Simulation summary

Calculations on hexagonal Sr<sub>3</sub>ReH<sub>7</sub> in #194 with DFT-PBEsol yield a ρ<sub>calc</sub> of 4.588 g/cm³, a nearest-neighbor distance averaged over all atoms of 2.034 angstrom, a lattice parameter a of 5.436 angstrom, a lattice parameter c of 12.90 angstrom and a mean radius of the first coordination shell around the strontium site of 2.631 angstrom.